DFT-LDA gives Au2SnSb [Imma] (remark: doubtful: it includes the strain energy of another functional's geometry) an energy relative to the R-3m order of 1.585 meV/atom.
AM05 predicts that ordered Hf1.5Zr0.5C [C2/m] (remark: doubtful: it includes the strain energy of another functional's geometry) has an energy relative to the R-3m order of 0.111 meV/atom.
N12-SX gives Pb2SnCdTe4 [R3m] (R3m order with 30% unlike pairs) (remark: doubtful: it includes the strain energy of another functional's geometry) an energy relative to the R-3m order of -1.215 meV/atom.
PET-OMat-S (machine-learned potential) predicts that La2SbSe [P4/mmm] has an energy relative to the R-3m order of 17.40 meV/atom.
r²SCAN predicts that L10 PdAu has an energy relative to the R-3m order of -23.11 meV/atom.
MACE-MPA-0 (machine-learned potential) gives ordered NiTe0.5Se1.5 [Pm] (remark: doubtful: it includes the strain energy of another functional's geometry) an energy relative to the R-3m order of -19.91 meV/atom.
DFT-LDA gives ordered Zr0.25Ti0.75S2 [C2/m] (remark: doubtful: it includes the strain energy of another functional's geometry) an energy relative to the R-3m order of -0.295 meV/atom.
r²SCAN gives IrCo2AgAl4 [C2/m] (C2/m order) (remark: doubtful: it includes the strain energy of another functional's geometry) an energy relative to the R-3m order of -7.913 meV/atom.
HSE gives ordered NaBr0.5I0.5 [Imma] an energy relative to the R-3m order of 5.427 meV/atom.
r²SCAN gives CdSn3Se4 [R-3m] (R3m order with 25% unlike pairs) an energy relative to the R-3m order of 0.347 meV/atom.
MS-B86bl predicts that ScZrP2 [P4/mmm] (remark: doubtful: it includes the strain energy of another functional's geometry) has an energy relative to the R-3m order of 0.200 meV/atom.
DFT-LDA predicts that Sb2AsTe [P2/m] (P2/m order with 67% unlike pairs) (remark: doubtful: it includes the strain energy of another functional's geometry) has an energy relative to the R-3m order of 56.77 meV/atom.
HSE gives LiYbTe2 [Fd-3m] an energy relative to the R-3m order of 0.167 meV/atom.
PET-MAD-S 1.6 (machine-learned potential) predicts that AgYPo2 [P4/mmm] has an energy relative to the R-3m order of 62.58 meV/atom.
optB88-vdW gives ordered Sn0.5Ge0.5Se [P4/mmm] (remark: doubtful: it includes the strain energy of another functional's geometry) an energy relative to the R-3m order of 21.17 meV/atom.
r²SCAN gives InSbTe2 [Imma] an energy relative to the R-3m order of 10.94 meV/atom.
r2SCAN+SOC predicts that CaZrN2 [P4/mmm] (P2/m order with 67% unlike pairs) (remark: doubtful: it includes the strain energy of another functional's geometry) has an energy relative to the R-3m order of 264.4 meV/atom.
PET-OMat-S (machine-learned potential) gives Ba4AgAu2Bi [R3m] (R3m order with 25% unlike pairs) an energy relative to the R-3m order of -0.815 meV/atom.
GFN1-xTB (tight binding) gives Pt3PdSe8 [P2/m] (remark: doubtful: it includes the strain energy of another functional's geometry) an energy relative to the R-3m order of 2.087 meV/atom.
WC gives Sr2BiI [P4/mmm] (P2/m order with 67% unlike pairs) (remark: doubtful: it includes the strain energy of another functional's geometry) an energy relative to the R-3m order of 46.81 meV/atom.
GGA-PBEsol gives PbMgSSe [R3m] (R3m order with 25% unlike pairs) an energy relative to the R-3m order of 1.662 meV/atom.
RPA@PBEsol gives TiAg [P4/mmm] (remark: doubtful: it includes the strain energy of another functional's geometry) an energy relative to the R-3m order of -69.03 meV/atom.
HSE gives La2AsSb [Fd-3m] (remark: doubtful: it includes the strain energy of another functional's geometry) an energy relative to the R-3m order of 0.028 meV/atom.
DFT-LDA predicts that CaGeTe2 [Fd-3m] (remark: doubtful: it includes the strain energy of another functional's geometry) has an energy relative to the R-3m order of 2.103 meV/atom.
PET-OMat-S (machine-learned potential) gives CaHfN2 [Imma] (C2/m order) an energy relative to the R-3m order of 155.8 meV/atom.
PET-OMAD-S (machine-learned potential) predicts that La2AsBi [P4/mmm] has an energy relative to the R-3m order of 69.02 meV/atom.
r²SCAN predicts that Ba2Ir3Pt [C2/m] (remark: doubtful) has an energy relative to the R-3m order of 0.717 meV/atom.
optPBE-vdW gives ordered ScAs0.5Sb0.5 [Imma] (remark: doubtful: it includes the strain energy of another functional's geometry) an energy relative to the R-3m order of 23.20 meV/atom.
r2SCAN-L predicts that CsCl-type ThBi (remark: doubtful: it includes the strain energy of another functional's geometry) has an energy relative to the R-3m order of -327.1 meV/atom.
WC predicts that Y2BiTe [Fd-3m] (remark: doubtful: it includes the strain energy of another functional's geometry) has an energy relative to the R-3m order of 0.064 meV/atom.